First-principles data

compound  symmetry  case  theory  remark  ⁷³Ge isotropic HF parameter a [MHz]  ⁷³Ge dipolar hyperfine constant T (A∥ = a_iso + 2T) [MHz]
rutile GeO2  P42/mnm  Ag at the Ge position, charge 0, spin 1/2, about D2h symmetry, nucleus: Ge with 6 O at 1.86 to 1.92 Å, 2.92 Å from the atom with the most spin, mean of 2 alike  PBEsol on HSE06 geometries  the isotropic part lacks core polarization  1.81  -0.06
zinc-blende Si0.5Ge0.5  F-43m  Nb at the Si position, an ordered alloy, charge 0, spin 1/2, about D2d symmetry, nucleus: Ge with 3 Si at 2.39 to 2.40 Å and 1 Nb at 2.54 Å, 2.54 Å from the atom with the most spin, mean of 4 alike  PBEsol on HSE06 geometries  the isotropic part lacks core polarization  12.0  0.50
diamond-cubic Ge  -  defect pair of S at a substitutional site and C at a substitutional site, at the measured lattice, charge +1, spin 1/2, about C3v symmetry, nucleus: Ge with 4 Ge at 2.44 to 2.50 Å, 3.9 Å from the atom with the most spin, mean of 6 alike  HSE06  the isotropic part lacks core polarization  -4.41  -0.46
monoclinic ZrO2  -  defect pair of N at the O position and Ge at the Zr position, charge 0, spin 1/2, on the O site with 3 Zr at a mean 2.09 Å, about C1 symmetry, nucleus: Ge with 5 O at 1.86 to 2.07 Å and 1 N at 1.93 Å, part of the defect, 1.93 Å from the atom with the most spin  PBEsol on HSE06 geometries  this charge is never the stable one; the isotropic part lacks core polarization  23.0  0.36